Calculated properties

At the PBEsol on rescaled r²SCAN geometries level, cleavage along a (100) plane doped with Si at Cu sites in Cu (copper) (Fm$\bar{3}$m) (3.92 Si atoms/nm² (1 per 4 primitive surface cells), charge-neutral supercell, cleaved between atomic layers 1.79 Å apart) (remark: not checked against measurements) shows a change in unrelaxed cleavage energy per Si atom with respect to the pristine crystal of -0.21 eV, a rigid-block cohesive strength estimated at the separation of maximum traction in r2SCAN of 24.2 GPa and an estimated change in peak cohesive stress (σ$_{max}$ − σ$_{max}$,pure)/σ$_{max}$,pure at the r2SCAN peak-traction opening of -2.8 %.